- Ca2HgSi [Fm-3m, No. 225]: r²SCAN calculated band gap 0.00 eV
- Th3PdBe2Al3 [P-62m, No. 189]: r²SCAN D_calc 8.14 g/cm^3, atomisation energy per atom 4.90 eV/atom, total DOS at the Fermi energy 0.496 per eV per atom
- BaMg5In2Te [I4/mmm, No. 139]: r2SCAN+rVV10 hyperbolic bandwidth 0.33 eV, CIE 1976 a,b chroma 2, L* value 89, colour coordinate a* 1, CIELAB yellow-blue coordinate b* -2, minimum plasma energy over polarizations 1.18 eV
- Y4Ru2Te3 [C2/m, No. 12]: r²SCAN root mean square Fermi velocity 4.19 10⁵ m/s, intermediate plasma frequency ω_p normalized to the smallest ω_p 3.0
- chalcopyrite ZnGeAs2: r²SCAN enthalpy of formation -0.23 eV/atom; vs lab value: formation enthalpy = -73.2 kJ/mol
- Ra2CuCd [Pmmm, No. 47]: r²SCAN mean atomic volume 39.9 A^3/atom
- orthorhombic Ho2TiO5: HSE (remark: 4f levels left out) calculated band gap 5.20 eV
- Th4C3N [Pm-3m, No. 221]: r²SCAN mean atomic volume 18.9 A^3/atom
- SrCd2Al2 [I4/mmm, No. 139]: r2SCAN+rVV10, for the best-conducting or the mean polarisation E_pl of the lowest plasmon mode (best-conducting or average polarization) 10.51 eV
- K4P2S6 [C2/m, No. 12]: time-dependent LDA TDDFT principal electron energy-loss peak position 17.4 eV
- KHfSeS [P21/m]: r2SCAN+rVV10 energy width ΔE of the transparent range above the lowest plasmon resonance 0.00 eV, hyperbolic bandwidth 1.13 eV, CIE 1976 a,b chroma 21, L* value 47, colour coordinate a* 3, CIELAB yellow-blue coordinate b* -21
- Pd3Si [I4/mcm, No. 140]: r²SCAN mean atomic volume 14.3 A^3/atom
- Nb2GaSb3 [P-4m2, No. 115]: GGA-PBEsol calculated band gap 0.00 eV
- CaBrCl [Pmn2_1, No. 31], temperature: 300: Boltzmann equation in PET-MAD, on a structure that the potential relaxed and DFT didn't directionally averaged lattice contribution to the thermal conductivity at 300 K (MLFF + BTE) 1.32 W m-1 K-1, highest principal lattice thermal conductivity at 300 K from the Peierls–Boltzmann equation with a machine-learned force field 1.50 W m-1 K-1, lattice contribution to the thermal conductivity at 300 K, minimized over direction (Boltzmann equation, ML interatomic potential) 1.23 W m-1 K-1, ratio of maximum to minimum directional lattice thermal conductivity at 300 K from the Boltzmann transport equation with a machine learning interatomic potential 1.23, isotropic average of κ_l at 300 K in the absence of isotopic disorder (MLFF-based Boltzmann transport calculation) 1.33 W m-1 K-1, avg. phonon linewidth/frequency (300 K, BTE, ML potential) 3.8 %
- ScRh6P4 [P-6]: r²SCAN mean atomic volume 14.0 A^3/atom
- Li2Pd2Sb [R-3m, No. 166]: GGA-PBE enthalpy of formation -0.57 eV/atom